DFT results

r2SCAN meta-GGA predicts that La4ZrN4 [R-3m] has a current spin polarisation (positive for majority spin) of 0.00 %, a ħω_p (minimum over directions) of 3.04 eV, a maximum plasma frequency over all directions of 3.66 eV, a resistivity–MFP product of 18.5 10⁻¹⁶ Ω m², a ρλ along the best axis of 16.8 10⁻¹⁶ Ω m² and a resistivity times electron mean free path along the axis where the product is largest of 23.4 10⁻¹⁶ Ω m².